Relaxed structures from a DFT study of the reaction Si-C + HCl → Si-Cl + H-C of one molecule with one Si-C bond in amorphous SiOCN with 11% H (modelled as Si40O40N18C10H14)

They can include metastable forms, forms that only their symmetry keeps from distorting, and reference structures, such as a clean host or a free molecule. Many lattices were held, and may come from another functional. Learned potentials proposed many of the starting structures, and made any amorphous part.

A cell of the film after the reaction (10 C, 1 Cl, 15 H, 18 N, 40 O and 40 Si atoms), relaxed in r2SCAN+rVV10:
124
Lattice="11.2097 -0.1051 0.1623 -0.1026 11.5566 -0.0833 0.1609 -0.0828 11.475" pbc="T T T"
H 2.533 2.722 0.15
Si 4.395 4.395 0.156
Si 5.15 7.076 0.154
O 10.353 8.943 0.345
O 11.134 1.211 0.443
Si 3.458 9.284 0.436
Si 0.56 9.826 0.365
Si 4.58 0.366 0.485
N 1.86 8.724 0.537
Si 8.26 7.152 0.553
C 6.691 6.166 0.707
Si 7.916 0.164 0.775
H 0.013 3.823 1.073
O 4.506 8.221 1.093
O 8.682 1.58 1.178
O 3.819 10.669 1.216
H 1.677 8.084 1.311
O 4.902 1.636 1.442
Si 10.262 1.67 1.713
N 4.886 4.263 1.833
O 0.456 10.408 1.908
O 8.937 7.121 1.994
N 11.033 3.165 2.069
O 7.694 10.902 2.112
Si 6.156 5.352 2.254
Si 4.723 2.742 2.593
N 7.613 4.606 2.798
N 10.393 0.705 3.119
Si 8.75 5.914 3.051
Cl 2.876 2.239 3.301
O 10.172 5.255 3.291
O 5.726 6.447 3.406
Si 10.811 10.679 3.394
Si 11.147 3.986 3.547
O 6.792 8.902 3.504
Si 7.828 10.153 3.54
O 5.87 2.737 3.746
H 0.596 7.807 3.717
N 9.473 9.604 3.785
O 8.344 2.052 3.898
Si 7.378 3.344 3.952
O 1.116 4.957 4.107
Si 6.597 7.507 4.31
Si 9.797 1.577 4.443
C 8.327 6.862 4.51
O 0.503 10.9 4.639
O 10.709 2.894 4.668
H 3.656 4.425 4.732
C 0.169 7.69 4.723
Si 9.597 8.209 4.854
O 7.37 11.021 4.87
Si 0.446 5.938 5.291
H 0.732 8.381 5.367
N 7.73 4.04 5.459
Si 8.555 5.545 5.718
O 5.774 7.79 5.672
N 9.75 0.583 5.827
H 3.306 3.031 5.782
C 3.721 4.041 5.752
H 4.773 3.979 6.048
N 10.185 5.226 6.116
Si 11.146 11.396 6.228
Si 8.155 0.17 6.263
O 9.108 8.657 6.354
O 7.336 1.551 6.6
O 1.36 5.648 6.597
O 3.495 6.689 6.554
O 0.812 1.182 6.842
Si 7.657 3.127 6.909
Si 2.898 5.192 6.892
Si 4.832 7.481 6.943
O 7.827 6.156 6.993
O 11.198 10.248 7.385
O 8.219 10.79 7.497
Si 10.396 4.45 7.625
H 1.764 7.87 7.586
H 3.65 -0.038 7.73
O 4.479 8.858 7.698
O 0.439 3.576 7.757
Si 8.643 9.226 7.787
N 9.07 3.375 7.861
N 6.455 3.907 7.869
O 5.459 6.408 7.966
Si 6.816 5.574 8.085
Si 0.512 2.035 8.206
O 2.982 4.487 8.39
O 7.222 8.697 8.417
N 3.027 11.013 8.355
C 1.772 8.405 8.541
Si 3.34 9.382 8.73
Si 0.332 9.552 8.654
O 10.515 5.628 8.764
O 4.542 2.345 8.964
N 1.925 1.863 9.133
C 9.85 8.629 9.11
Si 6.017 2.955 9.219
Si 3.096 3.117 9.299
H 1.666 7.649 9.332
N 10.312 1.515 9.386
O 7.351 1.961 9.375
Si 8.901 2.587 9.411
C 7.73 6.152 9.519
Si 9.534 6.669 9.501
Si 2.427 0.313 9.736
Si 7.063 7.837 9.773
C 0.778 10.784 10.134
O 5.536 7.739 10.215
H 6.604 0.184 10.314
O 3.776 9.483 10.312
Si 10.682 0.341 10.631
N 5.929 3.946 10.604
N 8.737 3.735 10.718
Si 7.38 4.868 10.824
Si 9.351 9.336 10.766
O 3.523 0.66 10.92
H 9.605 4.212 10.964
N 9.154 11.016 11.005
C 3.011 3.536 11.097
O 9.691 6.43 11.139
H 2.259 4.322 11.242
N 7.933 8.479 11.176
H 6.359 10.308 11.201
C 6.338 11.409 11.26
O 4.165 5.885 11.426

A cell of the film after the reaction (10 C, 1 Cl, 15 H, 18 N, 40 O and 40 Si atoms), relaxed in r2SCAN+rVV10:
124
Lattice="11.6475 0.0188 0.1176 0.0186 11.5256 -0.0268 0.1177 -0.0266 11.4698" pbc="T T T"
O 2.228 11.308 0.065
O 0.151 4.144 0.327
Si 7.465 5.068 0.327
N 4.167 5.798 0.349
H 6.219 3.143 0.374
O 11.654 6.92 0.618
Si 5.3 7.119 0.558
C 9.334 5.108 0.67
Si 8.137 7.807 0.704
O 7.5 9.288 0.677
Si 10.346 3.567 0.914
N 6.914 6.6 0.905
O 11.608 0.746 1.03
N 6.624 3.736 1.108
Si 8.064 10.775 1.07
H 4.428 9.305 1.343
Si 11.101 10.751 1.31
O 1.891 5.27 1.681
Si 3.491 5.176 1.808
C 4.701 8.361 1.808
Si 0.793 6.468 1.893
N 9.557 10.45 2.013
O 4.065 3.703 2.147
N 9.113 7.627 2.089
O 0.62 10.18 2.129
O 7.108 11.446 2.191
Si 9.444 5.952 2.339
H 5.593 8.58 2.415
Si 5.648 3.444 2.524
H 11.336 2.073 2.55
C 10.666 2.928 2.668
N 1.738 7.775 2.684
O 5.688 1.913 3.041
Si 3.474 7.719 3.028
Si 9.52 9.003 3.002
H 9.752 2.531 3.136
C 11.105 5.838 3.116
O 3.877 6.128 3.061
O 8.301 5.197 3.222
Si 0.84 9.123 3.309
Si 6.257 0.461 3.505
O 5.075 10.877 3.705
O 5.972 4.448 3.778
Si 11.331 4.174 3.904
N 10.937 8.604 3.878
H 2.083 3.973 4.184
O 8.39 9.003 4.19
Si 7.183 5.308 4.393
Si 10.932 7.003 4.506
O 1.446 9.975 4.541
N 1.203 4.188 4.649
N 3.76 8.426 4.564
H 8.278 0.333 4.895
O 6.938 6.89 4.864
Si 4.649 9.896 4.948
C 7.257 0.7 5.093
H 6.912 9.495 5.12
O 10.363 4.086 5.243
H 7.356 1.78 5.276
N 9.483 6.594 5.293
Si 8.279 7.786 5.29
O 0.482 6.782 5.427
O 7.776 4.589 5.74
Si 1.309 5.438 5.84
O 2.8 6.044 5.891
C 6.224 9.623 5.95
Si 9.326 5.022 6.045
Si 3.261 7.595 6.045
Si 1.981 10.18 6.04
N 3.615 10.694 6.05
Si 6.749 11.337 6.634
O 4.647 7.378 6.802
O 1.106 11.334 6.832
N 2.147 8.648 6.909
Cl 8.867 8.708 7.039
Si 5.867 8.332 7.248
O 0.736 5.065 7.312
O 5.397 0.448 7.42
H 3.498 1.948 7.434
Si 4.307 10.791 7.642
N 9.667 4.907 7.705
H 2.17 3.002 7.937
O 7.806 11.376 7.867
O 6.741 7.138 8.029
C 2.719 2.089 8.194
Si 1.634 0.541 8.264
H 8.924 5.26 8.313
N 5.187 9.441 8.353
Si 11.178 4.877 8.503
Si 2.121 9.073 8.584
C 2.88 10.801 8.795
O 9.431 1.539 8.916
O 4.673 5.685 9.044
O 0.569 9.203 9.037
O 9.809 10.404 9.142
Si 8.691 0.083 9.204
N 11.628 3.439 9.348
Si 6.15 6.364 9.343
H 7.167 4.285 9.546
C 0.311 0.566 9.607
O 3.074 8.152 9.553
O 11.09 5.999 9.698
Si 10.728 2.024 9.76
Si 4.614 8.754 9.798
Si 11.281 10.38 9.801
Si 3.45 2.257 9.926
O 2.246 4.907 10.101
N 7.167 5.159 10.078
O 4.409 3.501 10.279
Si 3.876 5.045 10.304
O 4.353 0.986 10.401
N 5.691 7.633 10.415
Si 1.15 3.764 10.504
Si 3.547 11.116 10.467
H 6.873 11.46 10.807
C 7.926 0.191 10.945
O 9.307 7.518 10.929
O 4.533 9.941 10.918
N 2.034 2.361 10.955
Si 1.2 0.88 11.207
H 7.934 1.26 11.195
Si 10.484 6.374 11.161
O 10.101 2.379 11.265
O 11.151 9.964 11.36

A cell of the film after the reaction (10 C, 1 Cl, 15 H, 18 N, 40 O and 40 Si atoms), relaxed in r2SCAN+rVV10:
124
Lattice="11.6475 0.0188 0.1176 0.0186 11.5256 -0.0268 0.1177 -0.0266 11.4698" pbc="T T T"
Cl 7.949 0.85 0.149
O 2.403 11.413 0.099
H 6.338 3.157 0.399
O 0.181 4.248 0.355
N 4.103 5.896 0.435
Si 7.471 5.14 0.477
Si 5.283 7.163 0.683
C 9.34 5.187 0.804
O 11.608 7.021 0.796
O 7.526 9.434 0.838
Si 8.099 7.911 0.856
O 0.114 0.796 0.973
Si 10.393 3.654 0.973
N 6.897 6.665 1.098
H 3.786 9.013 1.126
N 6.594 3.791 1.163
Si 11.159 10.839 1.296
Si 8.089 10.853 1.419
C 4.476 8.444 1.756
Si 3.406 5.238 1.875
O 1.799 5.362 1.857
O 3.973 3.751 2.143
Si 0.721 6.579 2.099
H 5.214 9.173 2.098
O 0.645 10.143 2.1
N 9.661 10.569 2.088
N 9.1 7.739 2.223
Si 5.546 3.422 2.49
Si 9.41 6.057 2.465
O 7.142 11.35 2.569
O 5.479 1.837 2.846
H 11.392 2.286 2.765
C 10.643 3.087 2.787
N 1.711 7.825 2.888
H 9.714 2.617 3.148
O 3.874 6.151 3.131
Si 3.46 7.736 3.13
Si 9.571 9.153 3.078
O 8.307 5.216 3.326
C 10.993 6.057 3.344
Si 0.863 9.233 3.421
Si 6.05 0.495 3.561
O 5.017 10.771 3.732
O 5.946 4.332 3.791
N 10.93 8.828 4.046
Si 11.121 4.387 4.097
O 8.305 9.334 4.075
Si 7.046 5.383 4.326
H 1.829 4.056 4.406
O 6.687 6.987 4.367
O 1.608 10.067 4.605
Si 10.691 7.273 4.746
N 3.841 8.39 4.66
H 7.932 1.183 4.825
N 0.963 4.32 4.868
Si 7.704 8.138 5.003
Si 4.87 9.744 4.995
C 6.91 0.895 5.107
O 10.086 4.49 5.388
N 9.114 7.129 5.508
H 6.465 1.754 5.625
O 0.185 6.922 5.708
O 7.53 4.978 5.842
O 2.635 6.155 5.92
C 6.534 9.286 5.95
Si 1.117 5.613 5.998
Si 3.328 7.592 6.136
Si 2.243 10.243 6.09
N 3.937 10.653 6.128
Si 9.059 5.461 6.202
Si 7.067 11.128 6.396
O 4.734 7.223 6.824
O 1.411 11.44 6.857
N 2.33 8.73 7.02
O 8.582 11.34 6.951
Si 5.925 8.201 7.322
H 3.716 2.07 7.526
O 0.689 5.242 7.505
O 5.934 0.135 7.553
Si 4.601 10.751 7.72
N 9.549 5.244 7.835
H 2.338 3.098 7.968
O 6.881 7.114 8.134
Si 1.873 0.633 8.312
C 2.903 2.201 8.255
N 5.257 9.303 8.397
H 8.923 5.704 8.501
Si 9.108 11.375 8.484
Si 11.082 5.01 8.614
O 10.408 10.402 8.595
Si 2.377 9.162 8.702
H 7.751 9.525 8.817
C 3.145 10.906 8.847
O 9.559 1.398 8.917
O 4.731 5.823 9.15
O 0.894 9.258 9.309
N 11.603 3.518 9.359
Si 6.241 6.407 9.479
C 7.918 10.397 9.46
C 0.51 0.656 9.636
H 7.33 4.363 9.68
O 3.244 8.241 9.746
Si 10.803 2.032 9.783
Si 11.516 10.473 9.758
H 6.964 10.817 9.75
O 11.048 6.078 9.862
Si 4.789 8.815 9.935
Si 3.551 2.395 10.008
O 2.257 5.007 10.117
N 7.234 5.223 10.223
H 8.435 9.995 10.323
O 4.472 3.657 10.354
Si 3.876 5.172 10.368
O 4.493 1.157 10.496
Si 1.156 3.856 10.512
Si 3.764 11.247 10.531
N 5.833 7.678 10.565
N 2.104 2.489 10.991
O 4.797 10.096 10.954
O 9.263 7.611 11.076
Si 1.345 0.973 11.259
O 10.222 2.462 11.29
Si 10.454 6.47 11.318
O 11.014 10.186 11.285

A cell of the film with the gas or its products, at a minimum along the reaction's path (10 C, 1 Cl, 15 H, 18 N, 40 O and 40 Si atoms), relaxed in r2SCAN+rVV10:
124
Lattice="11.2097 -0.1051 0.1623 -0.1026 11.5566 -0.0833 0.1609 -0.0828 11.475" pbc="T T T"
H 6.261 1.863 0.128
Si 4.398 4.38 0.117
H 8.704 3.351 0.187
Si 5.141 7.088 0.154
C 6.141 0.783 0.308
H 10.703 6.294 0.253
O 10.292 9.07 0.396
Si 3.492 9.338 0.426
Si 0.551 9.88 0.393
O 11.182 1.165 0.474
N 1.879 8.828 0.524
Cl 0.741 5.975 0.604
Si 8.211 7.226 0.585
C 6.69 6.188 0.71
Si 7.899 0.342 0.893
Si 4.338 0.627 0.911
H 0.167 3.813 1.063
O 4.509 8.244 1.081
O 8.789 1.708 1.246
H 1.698 8.066 1.178
O 3.874 10.67 1.289
Si 10.383 1.678 1.76
N 4.836 4.268 1.859
O 0.494 10.437 1.949
O 8.958 7.119 1.992
O 4.056 1.726 2.135
N 11.187 3.143 2.056
O 7.763 10.968 2.152
Si 6.13 5.369 2.254
N 7.596 4.642 2.795
Si 4.489 3.046 3.074
Si 8.739 5.928 3.064
N 10.452 0.724 3.164
O 10.075 5.148 3.356
O 5.777 6.497 3.405
Si 10.866 10.704 3.441
Si 11.189 4.001 3.493
O 6.869 8.928 3.498
Si 7.887 10.189 3.568
O 5.949 2.791 3.798
H 0.715 7.927 3.778
N 9.528 9.634 3.825
O 8.431 2.115 3.908
O 1.148 5.057 3.909
Si 7.441 3.393 3.975
Si 6.662 7.539 4.318
Si 9.871 1.629 4.473
H 2.388 3.014 4.521
C 8.395 6.891 4.535
O 10.837 2.917 4.666
C 3.422 3.335 4.713
O 0.556 10.932 4.688
C 0.254 7.724 4.757
Si 9.663 8.234 4.884
O 7.407 11.063 4.881
Si 0.592 5.939 5.217
H 3.847 2.492 5.29
N 7.875 4.081 5.476
H 0.772 8.388 5.466
Si 8.699 5.579 5.743
O 5.868 7.858 5.689
N 9.789 0.623 5.845
O 4.101 6.019 5.987
Si 3.177 4.676 6.152
N 10.357 5.278 6.158
Si 11.286 -0.105 6.344
Si 8.192 0.217 6.268
O 1.734 5.477 6.279
O 9.164 8.685 6.389
O 7.416 1.615 6.607
O 0.812 1.293 6.815
Si 4.845 7.232 6.779
Si 7.761 3.18 6.928
O 7.947 6.156 7.03
O 0.057 10.428 7.272
O 4.129 8.489 7.517
O 8.224 10.828 7.495
H 3.204 11.372 7.54
O 3.326 3.893 7.614
Si 10.509 4.528 7.694
H 1.62 7.661 7.826
Si 8.622 9.267 7.795
N 9.163 3.476 7.916
O 0.548 3.671 7.91
N 6.54 3.914 7.891
O 5.522 6.411 7.982
Si 6.885 5.586 8.092
Si 0.599 2.082 8.241
O 7.195 8.733 8.415
N 3.138 10.919 8.443
C 1.668 8.348 8.678
Si 3.3 9.241 8.725
Si 0.308 9.59 8.705
O 10.594 5.774 8.768
N 2.059 1.76 9.037
O 4.76 2.142 8.961
Si 3.31 2.952 8.977
C 9.803 8.725 9.149
Si 6.148 2.915 9.232
N 10.397 1.574 9.423
O 7.499 1.951 9.366
Si 9.006 2.666 9.443
C 7.777 6.189 9.537
Si 9.551 6.767 9.483
H 1.533 7.74 9.586
Si 2.484 0.261 9.801
Si 7.047 7.868 9.773
O 5.524 7.705 10.192
C 0.758 10.803 10.16
O 3.823 9.462 10.287
N 5.981 3.947 10.605
Si 10.67 0.371 10.651
C 3.096 3.63 10.717
H 2.402 4.478 10.72
H 6.257 0.276 10.765
N 8.799 3.796 10.782
Si 7.417 4.904 10.833
Si 9.278 9.444 10.811
N 9.051 11.138 11.031
O 3.432 0.694 11.105
O 9.7 6.584 11.144
H 2.579 2.808 11.213
N 7.875 8.544 11.201
O 4.181 5.881 11.453

A cell of the film after the reaction (10 C, 1 Cl, 15 H, 18 N, 40 O and 40 Si atoms), relaxed in r2SCAN+rVV10:
124
Lattice="11.2097 -0.1051 0.1623 -0.1026 11.5566 -0.0833 0.1609 -0.0828 11.475" pbc="T T T"
H 6.202 1.75 0.121
Si 5.117 7.06 0.115
Si 4.393 4.324 0.184
C 6.146 0.68 0.369
H 1.641 7.768 0.387
O 10.325 9.01 0.387
Si 0.553 9.839 0.44
O 11.197 1.296 0.474
Si 3.418 9.241 0.536
Si 8.103 7.261 0.682
N 1.804 8.72 0.724
C 6.593 6.186 0.787
Si 7.933 0.363 0.941
Si 4.344 0.558 0.984
H 0.156 3.874 1.018
O 4.472 8.149 1.112
O 8.772 1.774 1.256
O 3.766 10.612 1.348
Si 10.375 1.764 1.764
N 4.779 4.305 1.937
O 0.489 10.561 1.911
N 11.149 3.245 2.041
O 4.089 1.699 2.182
O 8.608 7.386 2.188
O 7.797 10.961 2.177
Si 6.069 5.423 2.355
N 7.577 4.723 2.862
Si 4.461 3.042 3.126
O 10.13 5.387 3.132
Si 8.696 6.056 3.117
N 10.438 0.802 3.166
Si 11.114 4.141 3.445
Si 10.869 10.776 3.426
O 5.765 6.541 3.523
O 6.848 8.974 3.63
Si 7.909 10.199 3.599
H 0.764 7.96 3.827
N 9.562 9.673 3.848
O 8.36 2.138 3.923
O 5.919 2.855 3.858
O 1.12 5.11 3.903
Si 7.416 3.45 4.009
Si 6.673 7.573 4.432
Si 9.826 1.702 4.464
H 2.324 3.078 4.515
O 10.695 3.063 4.608
O 0.583 11.023 4.647
C 3.374 3.313 4.737
C 8.422 6.936 4.655
C 0.301 7.763 4.806
Si 9.714 8.284 4.935
O 7.425 11.122 4.865
Si 0.63 5.97 5.243
H 3.726 2.424 5.295
N 7.857 4.123 5.514
H 0.816 8.43 5.514
Si 8.713 5.609 5.821
O 5.893 7.843 5.82
N 9.795 0.694 5.852
Si 0.129 0.111 6.136
N 10.387 5.278 6.145
O 4.179 5.942 6.081
Si 3.204 4.636 6.197
Si 8.188 0.262 6.253
O 1.777 5.469 6.284
O 9.262 8.793 6.43
O 7.364 1.626 6.6
O 0.868 1.427 6.719
Si 7.747 3.171 6.923
Si 4.901 7.153 6.898
O 8.012 6.1 7.159
O 0.224 10.597 7.255
O 8.128 10.882 7.485
Si 10.52 4.469 7.643
O 4.13 8.366 7.648
O 3.362 3.841 7.653
H 1.524 7.796 7.744
H 3.379 11.3 7.658
N 9.209 3.347 7.838
Si 8.64 9.368 7.804
O 0.583 3.671 7.917
N 6.593 3.848 7.992
O 5.607 6.336 8.086
Si 0.68 2.08 8.215
Si 6.971 5.507 8.219
O 7.321 8.613 8.406
N 3.221 10.848 8.551
O 10.385 5.664 8.742
C 1.591 8.402 8.655
Si 0.375 9.785 8.705
Si 3.284 9.156 8.806
N 2.121 1.703 9.022
O 4.827 2.06 8.973
Si 3.38 2.883 9.002
H 9.95 8.01 9.102
C 9.859 9.112 9.139
Si 6.204 2.824 9.307
N 10.472 1.517 9.395
Si 9.076 2.547 9.351
O 7.577 1.887 9.475
H 1.345 7.724 9.486
C 7.827 6.022 9.698
Si 7.195 7.766 9.779
Si 2.542 0.235 9.862
Si 9.67 5.507 10.196
O 5.646 7.713 10.209
C 0.836 10.842 10.24
O 3.739 9.273 10.388
Si 10.738 0.386 10.707
N 8.934 3.875 10.671
H 2.489 4.366 10.705
C 3.164 3.515 10.756
N 6.011 3.765 10.753
Cl 0.514 5.12 10.846
H 6.254 0.105 10.857
Si 9.311 9.478 10.85
Si 7.268 4.884 10.966
N 9.121 11.169 11.127
O 3.495 0.67 11.15
H 2.605 2.72 11.242
N 7.936 8.532 11.176
O 4.197 5.816 11.331
H 9.316 3.497 11.547
O 9.559 6.385 11.559

A cell of the film after the gas was taken out (10 C, 14 H, 18 N, 40 O and 40 Si atoms), relaxed in r2SCAN+rVV10:
122
Lattice="11.2097 -0.1051 0.1623 -0.1026 11.5566 -0.0833 0.1609 -0.0828 11.475" pbc="T T T"
H 6.243 1.836 0.13
Si 4.403 4.381 0.113
Si 5.147 7.084 0.145
H 8.699 3.343 0.184
C 6.143 0.755 0.324
O 10.263 9.095 0.422
Si 3.45 9.294 0.441
Si 0.537 9.855 0.402
O 11.2 1.169 0.462
Si 8.227 7.227 0.559
N 1.835 8.741 0.564
C 6.69 6.181 0.696
Si 7.913 0.342 0.902
Si 4.332 0.601 0.918
H 0.151 3.812 0.983
O 4.499 8.226 1.085
O 8.807 1.713 1.248
O 3.823 10.646 1.284
H 1.672 8.149 1.381
Si 10.407 1.694 1.745
N 0.004 3.284 1.843
N 4.844 4.269 1.855
O 8.845 7.227 2.027
O 0.514 10.436 1.955
O 4.063 1.714 2.136
Si 6.148 5.37 2.247
O 7.787 10.97 2.163
N 7.624 4.652 2.797
Si 8.749 5.971 3.038
Si 4.49 3.045 3.067
O 10.163 5.274 3.143
N 10.488 0.753 3.158
Si 11.175 4.061 3.435
O 5.799 6.493 3.406
Si 10.882 10.72 3.443
O 6.88 8.931 3.525
Si 7.903 10.187 3.577
O 5.946 2.813 3.801
H 0.769 7.971 3.842
N 9.549 9.646 3.838
O 8.401 2.092 3.893
O 1.143 5.077 3.902
Si 7.445 3.398 3.969
Si 6.682 7.531 4.326
Si 9.857 1.65 4.451
H 2.373 3.03 4.496
C 8.426 6.885 4.544
O 10.762 2.991 4.596
C 3.411 3.327 4.7
O 0.57 10.949 4.69
C 0.275 7.735 4.796
Si 9.682 8.24 4.896
O 7.421 11.063 4.887
Si 0.6 5.942 5.229
H 3.815 2.468 5.269
N 7.894 4.072 5.472
H 0.764 8.381 5.541
O 5.88 7.835 5.698
N 9.799 0.651 5.833
Si 8.702 5.577 5.751
O 4.108 6.001 5.982
Si 3.183 4.66 6.15
N 10.361 5.275 6.159
Si 11.292 -0.085 6.34
Si 8.207 0.22 6.269
O 1.74 5.46 6.28
O 9.175 8.682 6.397
O 7.418 1.61 6.607
O 0.82 1.317 6.804
Si 4.85 7.214 6.781
Si 7.765 3.174 6.925
O 7.928 6.149 7.023
O 0.054 10.455 7.277
O 4.125 8.469 7.516
O 8.25 10.83 7.494
O 3.326 3.878 7.612
H 3.259 11.364 7.557
Si 10.507 4.528 7.704
H 1.591 7.667 7.781
Si 8.63 9.263 7.802
N 9.166 3.466 7.914
O 0.55 3.673 7.928
N 6.54 3.903 7.887
O 5.511 6.391 7.991
Si 6.883 5.576 8.097
Si 0.601 2.081 8.244
O 7.193 8.729 8.401
N 3.152 10.901 8.452
C 1.647 8.341 8.642
Si 3.282 9.217 8.716
Si 0.295 9.591 8.7
O 10.59 5.769 8.776
N 2.059 1.746 9.043
O 4.751 2.139 8.972
Si 3.303 2.946 8.981
Si 6.147 2.905 9.23
C 9.803 8.727 9.161
N 10.399 1.561 9.418
O 7.494 1.935 9.361
Si 9.002 2.651 9.44
C 7.775 6.182 9.534
H 1.504 7.723 9.541
Si 9.564 6.745 9.55
Si 2.491 0.246 9.806
Si 7.048 7.866 9.763
O 5.521 7.718 10.188
C 0.769 10.783 10.168
O 3.74 9.409 10.302
N 5.979 3.936 10.601
Si 10.677 0.36 10.651
C 3.078 3.637 10.728
H 2.383 4.487 10.732
H 6.267 0.239 10.784
N 8.792 3.779 10.775
Si 7.418 4.901 10.829
Si 9.264 9.447 10.813
N 9.052 11.146 11.032
O 3.443 0.691 11.104
H 2.574 2.805 11.22
O 9.707 6.577 11.184
N 7.857 8.552 11.186
O 4.177 5.88 11.438

A cell of the film with the gas or its products, at a minimum along the reaction's path (10 C, 1 Cl, 15 H, 18 N, 40 O and 40 Si atoms), relaxed in r2SCAN+rVV10:
124
Lattice="11.6475 0.0188 0.1176 0.0186 11.5256 -0.0268 0.1177 -0.0266 11.4698" pbc="T T T"
O 2.329 11.335 0.009
O 0.1 4.097 0.324
H 6.195 3.056 0.382
Si 7.386 5.007 0.428
N 4.04 5.755 0.387
Si 5.194 7.05 0.617
C 9.261 5.077 0.742
O 11.548 6.893 0.734
O 7.394 9.266 0.73
Si 8.003 7.773 0.765
O 0.035 0.748 0.885
Si 10.296 3.537 0.94
Si 8.052 10.756 0.948
N 6.803 6.535 1.023
H 3.645 8.845 1.007
N 6.543 3.643 1.149
Si 11.178 10.765 1.277
C 4.369 8.342 1.655
Si 3.359 5.098 1.84
O 1.747 5.241 1.809
N 9.58 10.453 1.827
Si 0.663 6.463 2.038
H 5.081 9.114 1.955
O 7.13 0.026 2.061
O 3.954 3.616 2.143
N 9.009 7.629 2.13
O 0.635 10.225 2.194
Si 9.341 5.961 2.396
Si 5.532 3.31 2.533
H 11.262 2.176 2.756
C 10.536 2.997 2.755
N 1.637 7.74 2.811
Si 9.462 9.087 2.908
O 5.585 1.776 3.075
H 9.6 2.557 3.134
O 3.804 6.055 3.07
Si 3.395 7.643 3.053
O 8.243 5.139 3.278
C 10.924 5.963 3.273
Si 6.326 0.354 3.438
Si 0.783 9.14 3.366
O 5.295 10.621 3.655
O 5.878 4.32 3.767
N 10.824 8.752 3.9
O 8.207 9.286 3.929
Si 11.046 4.301 4.054
Si 6.991 5.354 4.282
O 6.643 6.957 4.293
H 1.76 3.959 4.363
Si 10.624 7.208 4.643
N 3.84 8.302 4.569
O 1.523 9.92 4.576
H 8.398 0.276 4.701
N 0.898 4.264 4.807
Si 7.667 8.103 4.924
Si 4.904 9.647 4.914
C 7.367 0.516 4.992
H 7.378 1.567 5.318
O 10.022 4.452 5.348
N 9.066 7.091 5.434
Cl 10.679 1.138 5.599
O 0.142 6.882 5.6
O 7.469 4.962 5.803
O 2.594 6.079 5.85
Si 1.06 5.564 5.922
C 6.523 9.199 5.933
H 0.062 0.469 5.978
Si 2.219 10.105 6.004
N 3.886 10.54 5.998
Si 3.32 7.501 6.051
Si 9.002 5.433 6.153
Si 7.023 11.006 6.489
O 4.706 7.168 6.788
O 1.359 11.318 6.763
N 2.307 8.618 6.931
O 5.728 0.179 7.344
Si 5.909 8.134 7.296
H 3.583 1.979 7.407
O 0.619 5.191 7.431
Si 4.507 10.686 7.611
O 8.137 11.024 7.665
N 9.488 5.219 7.786
H 2.207 3 7.883
O 6.828 7.026 8.114
Si 1.771 0.535 8.245
C 2.787 2.109 8.154
H 8.877 5.7 8.45
N 5.259 9.289 8.353
Si 11.02 4.952 8.552
Si 2.269 9.076 8.591
C 3.05 10.809 8.748
O 9.466 1.4 8.894
O 0.713 9.203 8.984
O 4.639 5.73 9.087
Si 8.818 11.422 9.076
O 9.947 10.258 9.186
N 11.518 3.455 9.32
Si 6.153 6.299 9.429
C 0.393 0.552 9.554
H 7.263 4.262 9.606
Si 10.716 1.983 9.749
O 3.148 8.191 9.653
O 11.009 5.999 9.812
Si 11.427 10.342 9.796
Si 3.464 2.301 9.896
Si 4.711 8.742 9.858
O 2.174 4.926 10.076
N 7.127 5.097 10.178
O 4.389 3.553 10.257
Si 3.797 5.069 10.31
O 4.414 1.062 10.37
Si 3.678 11.158 10.436
Si 1.077 3.773 10.466
N 5.72 7.576 10.499
H 6.87 11.206 10.594
C 7.89 0.029 10.757
H 7.804 1.108 10.943
N 2.028 2.392 10.891
O 4.709 10.016 10.885
O 9.187 7.489 10.996
Si 1.264 0.884 11.168
O 10.073 2.333 11.268
Si 10.382 6.364 11.26
O 11.41 9.928 11.357
